DFT results

Task: estimate the GGA-PBE result for orthorhombic Al1 In4 P5 (Imm2, No. 44) (biaxially strained by -2.4% in the (100) plane, cell otherwise fixed).
Answer: CBM effective mass 0.10 m_0

Q: What does GLLB-SC give for tetragonal Pb1 S4 Si1 (I-4, No. 82)?
A: The CBM effective mass is 0.70 m_0.

Q: What does LAK give for rhombohedral Hf1 O4 Zr1 (R-3m, No. 166)?
A: The CBM effective mass is 1.06 m_0.

Task: estimate the r2SCAN+rVV10 result for cubic perovskite LaAlO3 (+0.8% isotropic strain within the (001) plane).
Answer: CBM effective mass 0.53 m_0

Q: What does LDA give for tetragonal Br1 Cl1 Rb2 (P4mm, No. 99)?
A: The CBM effective mass is 0.32 m_0.

Task: estimate the r²SCAN result for tetragonal K1 La1 O6 Ti2 (P4/mmm, No. 123) (+2% isotropic strain within the (001) plane) (remark: doubtful).
Answer: CBM effective mass 0.65 m_0

Q: What does LAK give for monoclinic Mg2 O7 P2 (C2/m, No. 12) (cell parameters taken from Mg2As2O7)?
A: The CBM effective mass is 0.44 m_0.

Task: estimate the GGA-PBE result for monoclinic Ba1 Hg2 Se7 Si2 (Pc, No. 7) (+2% isotropic strain within the (001) plane).
Answer: CBM effective mass 0.33 m_0

Task: estimate the r2SCAN+rVV10 result for orthorhombic Cl1 O1 Y1 (Cmme, No. 67) (cell parameters taken from NdOCl) (remark: doubtful).
Answer: CBM effective mass 1.00 m_0

Q: What does r²SCAN give for monoclinic Nb1 O5 Ta1 (Pm, No. 6) (remark: doubtful)?
A: The CBM effective mass is 0.58 m_0.

Q: What does r2SCAN+rVV10 give for triclinic Ga2 Ge4 O11 (P-1, No. 2) (cell parameters taken from In2Ge4O11)?
A: The CBM effective mass is 0.34 m_0.

Task: estimate the LDA result for WMoSSe3 (Cm) (remark: doubtful).
Answer: CBM effective mass 0.53 m_0

Q: What does LDA give for orthorhombic Se8 Ti1 Zr3 (Pmm2, No. 25)?
A: The CBM effective mass is 5.07 m_0.

Q: What does LDA give for an ultrathin sheet of As6 S1 Se4 Te4 (cell parameters taken from Sb6SSe4Te4) (remark: doubtful: a control may not isolate what it is meant to, or may not be quite as described)?
A: The CBM effective mass is 0.25 m_0.

Q: What does r²SCAN give for trigonal O8 Si3 Zr1 (P3, No. 143) (at p = 1.5 GPa)?
A: The CBM effective mass is 0.62 m_0.

Task: estimate the r2SCAN+rVV10 result for B6O (R-3m) (+0.8% uniaxial strain along [1-100]).
Answer: CBM effective mass 0.33 m_0

Q: What does PBE+D3(BJ) give for monoclinic S3 Se7 Sn5 (Cm, No. 8)?
A: The CBM effective mass is 0.29 m_0.

Task: estimate the r²SCAN result for cubic Bi1 Cl6 K3 (Fm-3m, No. 225).
Answer: CBM effective mass 0.71 m_0

Task: estimate the GGA-PBEsol result for Y6ScInN8 (C2/m) (+1% biaxial strain in the (001) plane).
Answer: CBM effective mass 0.28 m_0

Q: What does WC give for cubic Hf1 O6 Pb1 Sr2 (Fm-3m, No. 225)?
A: The CBM effective mass is 0.31 m_0.

Q: What does PBEsol+D3(BJ) give for tetragonal O2 Sn1 Zn1 (P4mm, No. 99)?
A: The CBM effective mass is 0.45 m_0.

Q: What does rev-vdW-DF2 give for rhombohedral Al4 N8 Sc3 Y1 (R-3m, No. 166)?
A: The CBM effective mass is 0.36 m_0.

Task: estimate the r²SCAN result for cubic KCdF3 (at p = 3 GPa).
Answer: CBM effective mass 0.47 m_0

Q: What does rev-vdW-DF2 give for cubic Cl6 Cs1 K1 Sn1 (F-43m, No. 216) (-0.8% strain applied along the [001] axis)?
A: The CBM effective mass is 0.46 m_0.